amorphous In-Ga oxide (In:Ga = 1:2), O atom (bonded to 1 In and 2 Ga; 3.90 Å from the defect) at interstitial H (charge -1; as a hydroxyl; nearest metals Ga at 2.4 Å, In at 2.7 Å, Ga at 2.8 Å, Ga at 3.1 Å and Ga at 3.2 Å) by LAK on r²SCAN geometries (remark: such values missed their lab check; a learned potential made the glass; metals trap two of the electrons, and in HSE06 such forms are almost never as stable as charge +1; includes a lasting rearrangement of the glass) → ¹⁷O NMR quadrupolar coupling parameter C_Q 5.62 MHz
a-In–Ga–Zn–O with cation ratio In:Ga:Zn = 4:1:1, O atom (bonded to 1 In, 1 Ga and 2 Zn; 2.69 Å from the defect) at an O vacancy holding two H (charge +2; as one H on metal and a hydroxyl; the missing O was bonded to 3 In and 1 Zn; nearest metals In at 2.1 Å, In at 2.3 Å, Zn at 2.3 Å, In at 2.6 Å and Ga at 3.3 Å) by r2SCAN meta-GGA (remark: such values missed their lab check; a learned potential made the glass; the sign means little, as η is near 1) → ¹⁷O NMR quadrupolar coupling parameter C_Q 2.73 MHz, asymmetry parameter of the nuclear quadrupole interaction 0.91
a-InGaO (In:Ga = 1:1), O atom (bonded to 3 In and 1 Ga; 3.22 Å from the defect) at an O vacancy (charge +2; the missing O was bonded to 3 In and 1 Ga; nearest metals In at 2.1 Å, Ga at 2.2 Å, In at 2.3 Å, In at 2.6 Å and Ga at 3.4 Å) by HSE06 on r²SCAN geometries (remark: such values missed their lab check; a learned potential made the glass) → ¹⁷O NMR quadrupolar coupling parameter C_Q 4.23 MHz
a-In–Ga–Zn–O with cation ratio In:Ga:Zn = 1:1:4, O atom (bonded to 1 Ga and 3 Zn; 2.78 Å from the defect) at an O vacancy holding one H (charge -1; as H on metal; the missing O was bonded to 2 Ga and 2 Zn; nearest metals Zn at 1.3 Å, Ga at 1.9 Å, Ga at 2.4 Å, Zn at 2.5 Å and Zn at 2.9 Å) by LAK on r²SCAN geometries (remark: such values missed their lab check; a learned potential made the glass; metals trap two of the electrons, and in HSE06 such forms are almost never as stable as charge +1) → ¹⁷O NMR quadrupolar coupling parameter C_Q 1.88 MHz
amorphous In-Ga-Zn oxide (In:Ga:Zn = 1:3:2), O atom (bonded to 2 In and 2 Zn at 1.94 to 2.23 Å), defect-free, quenched sample 8 by HSE06 on r²SCAN geometries (remark: such values missed their lab check; a learned potential made the glass) → ¹⁷O NMR quadrupolar coupling parameter C_Q -1.74 MHz
a-In–Ga–Zn–O with cation ratio In:Ga:Zn = 3:2:1, O atom (bonded to 2 In and 2 Zn; 3.75 Å from the defect) at interstitial H (charge -1; as H on metal; nearest metals Ga at 1.6 Å, Zn at 1.8 Å, Ga at 2.9 Å, Ga at 3.2 Å and In at 3.4 Å) by r2SCAN meta-GGA (remark: such values missed their lab check; a learned potential made the glass; usually not the lowest form at this charge) → ¹⁷O NMR quadrupolar coupling parameter C_Q -2.27 MHz, asymmetry parameter of the nuclear quadrupole interaction 0.21
amorphous In-Ga-Zn oxide (In:Ga:Zn = 5:1:6), O atom (bonded to 3 In and 1 Zn; 3.90 Å from the defect) at an O vacancy (charge 0; the missing O was bonded to 4 Zn; nearest metals Zn at 1.6 Å, Zn at 1.6 Å, Zn at 1.7 Å, Zn at 2.1 Å and Ga at 3.5 Å) by LAK on r²SCAN geometries (remark: such values missed their lab check; a learned potential made the glass; the sign means little, as η is near 1) → ¹⁷O NMR quadrupolar coupling parameter C_Q 1.60 MHz
amorphous Ga-Zn oxide (Ga:Zn = 1:1), O atom (bonded to 1 Ga and 3 Zn; 2.65 Å from the defect) at an O vacancy (charge +2; the missing O was bonded to 1 Ga and 3 Zn; nearest metals Ga at 2.2 Å, Zn at 2.7 Å, Zn at 2.8 Å, Zn at 2.8 Å and Zn at 3.1 Å) by LAK on r²SCAN geometries (remark: such values missed their lab check; a learned potential made the glass; includes a lasting rearrangement of the glass) → ¹⁷O NMR quadrupolar coupling parameter C_Q -2.83 MHz
a-In–Ga–Zn–O with cation ratio In:Ga:Zn = 3:1:1, O atom (bonded to 1 In and 2 Ga; 3.18 Å from the defect) at an O vacancy holding one H (charge +1; as H on metal; the missing O was bonded to 1 In and 2 Ga; nearest metals Ga at 1.9 Å, Ga at 2.2 Å, In at 2.8 Å, In at 3.4 Å and In at 3.5 Å) by LAK on r²SCAN geometries (remark: such values missed their lab check; a learned potential made the glass) → ¹⁷O NMR quadrupolar coupling parameter C_Q 5.33 MHz
amorphous In-Ga-Zn oxide (In:Ga:Zn = 5:1:3), O atom (bonded to 3 In and 1 Zn; 2.68 Å from the defect) at an O vacancy holding one H (charge -1; as H on metal; the missing O was bonded to 2 In, 1 Ga and 1 Zn; nearest metals Ga at 1.8 Å, In at 2.1 Å, In at 2.2 Å, Zn at 2.2 Å and In at 3.5 Å) by r2SCAN meta-GGA (remark: such values missed their lab check; a learned potential made the glass; it may ionize in a larger cell; metals trap two of the electrons, and in HSE06 such forms are almost never as stable as charge +1) → ¹⁷O NMR quadrupolar coupling parameter C_Q -3.99 MHz, asymmetry parameter of the nuclear quadrupole interaction 0.29
a-InGaO (In:Ga = 2:1), O atom (bonded to 3 In and 1 Ga; 2.78 Å from the defect) at interstitial H (charge -1; as a hydroxyl; nearest metals In at 2.6 Å, In at 2.6 Å, In at 2.6 Å, Ga at 2.8 Å and In at 2.9 Å) by HSE06 on r²SCAN geometries (remark: such values missed their lab check; a learned potential made the glass; it may ionize in a larger cell; metals trap two of the electrons, and in HSE06 such forms are almost never as stable as charge +1) → ¹⁷O NMR quadrupolar coupling parameter C_Q 1.58 MHz
InGaZnO4 in the amorphous phase, O atom (bonded to 2 In and 2 Zn; 3.22 Å from the defect) at an O vacancy holding two H (charge 0; as one H on metal and a hydroxyl; the missing O was bonded to 3 In; nearest metals In at 2.0 Å, In at 2.2 Å, In at 2.3 Å, Zn at 3.0 Å and In at 3.2 Å) by LAK on r²SCAN geometries (remark: such values missed their lab check; a learned potential made the glass; includes a lasting rearrangement of the glass; the sign means little, as η is near 1) → ¹⁷O NMR quadrupolar coupling parameter C_Q 1.72 MHz
a-GaZnO (Ga:Zn = 2:1), O atom (bonded to 2 Ga and 1 Zn; 1.97 Å from the defect) at interstitial H (charge +1; as a hydroxyl; nearest metals Ga at 2.4 Å, Zn at 2.4 Å, Ga at 2.6 Å, Ga at 3.1 Å and Ga at 3.3 Å) by r2SCAN meta-GGA (remark: such values missed their lab check; a learned potential made the glass) → ¹⁷O NMR quadrupolar coupling parameter C_Q -4.71 MHz, asymmetry parameter of the nuclear quadrupole interaction 0.72
a-In–Ga–Zn–O with cation ratio In:Ga:Zn = 1:2:1, O atom (bonded to 1 In, 2 Ga and 1 Zn; 2.75 Å from the defect) at an O vacancy (charge 0; the missing O was bonded to 1 In and 2 Ga; nearest metals Ga at 1.4 Å, Ga at 1.5 Å, In at 3.3 Å, In at 3.4 Å and Ga at 3.5 Å) by LAK on r²SCAN geometries (remark: such values missed their lab check; a learned potential made the glass; includes a lasting rearrangement of the glass) → ¹⁷O NMR quadrupolar coupling parameter C_Q 2.96 MHz
In2O3 in the amorphous phase, O atom (bonded to 4 In at 2.10 to 2.34 Å) (the higher in coupling of 2 such), defect-free quenched configuration #6 by HSE06 on r²SCAN geometries (remark: such values missed their lab check; a learned potential made the glass) → ¹⁷O NMR quadrupolar coupling parameter C_Q 2.37 MHz
a-InZnO (In:Zn = 1:3), O atom (bonded to 2 In and 1 Zn; 3.50 Å from the defect) at an O vacancy (charge +2; the missing O was bonded to 3 In and 1 Zn; nearest metals In at 2.0 Å, Zn at 2.3 Å, In at 2.4 Å, In at 2.7 Å and In at 3.5 Å) by HSE06 on r²SCAN geometries (remark: such values missed their lab check; a learned potential made the glass; includes a lasting rearrangement of the glass) → ¹⁷O NMR quadrupolar coupling parameter C_Q 4.79 MHz